DFT results

Compound & Functional & Shortest distance across [Å] & Interface dipole [eV] \\
\hline
ZrN (100) (Fm-3m) on a Ca2SnO4 (101) (Pbam) substrate & r²SCAN+rVV10 & 1.89 & -0.540 \\
TiAlN2 (001) (P4/mmm) [rock salt (100)] on a Li3PO4 (101) (Pnma) substrate & r²SCAN+rVV10 & 1.89 & 1.49 \\
Zr (0001) (P63/mmc) on a BaF2 (111) (Fm-3m) substrate & r²SCAN+rVV10 & 2.24 & 2.72 \\
As (0001) (R-3m) on a KF (100) (Fm-3m) substrate, fit 2 & r²SCAN+rVV10 & 3.40 & 0.306 \\